First-principles data

[r2SCAN+rVV10] tetragonal Rb2KZn2F7 (space group I4/mmm): net spin moment = 0.00 Bohr magnetons per atom
[r2SCAN] cubic KTlCl2 (space group Fm-3m): net spin moment = 0.00 Bohr magnetons per atom
[r2SCAN+rVV10] Rb3InGaP3 (space group P-6): net spin moment = 0.00 Bohr magnetons per atom
[r2SCAN] tetragonal Au2TlPb3 (space group P-4m2): net spin moment = 0.00 Bohr magnetons per atom
[r2SCAN+rVV10] orthorhombic Li4Sr3Ge2Sb2 (space group Immm): net spin moment = 0.00 Bohr magnetons per atom
[r2SCAN] cubic Rb3TlF6 (space group Fm-3m): net spin moment = 0.00 Bohr magnetons per atom
[r2SCAN+rVV10] naphthalene (C10H8): net spin moment = 0.00 Bohr magnetons per atom
[r2SCAN+rVV10] RbSrBi (space group P4/nmm): net spin moment = 0.00 Bohr magnetons per atom
[HSE06] cubic Sr2Si (space group Fm-3m): net spin moment = 0.00 Bohr magnetons per atom
[r2SCAN+rVV10] rhombohedral CsMgH3 (space group R-3m): net spin moment = 0.00 Bohr magnetons per atom
[r2SCAN] KGe3P (space group P3m1): net spin moment = 0.00 Bohr magnetons per atom
[r2SCAN] α-NaAlO2: net spin moment = 0.00 Bohr magnetons per atom
[r2SCAN] tetragonal LiBi2 (space group I4/mmm): net spin moment = 0.00 Bohr magnetons per atom
[r2SCAN+rVV10] monoclinic Zn3PIBr2 (space group Pm): net spin moment = 0.00 Bohr magnetons per atom
[r2SCAN+rVV10] monoclinic Ba3TiSi2O9 (space group C2/c): net spin moment = 0.00 Bohr magnetons per atom
[r2SCAN+rVV10] rhombohedral SnC2SbH7 (space group R3m): net spin moment = 0.00 Bohr magnetons per atom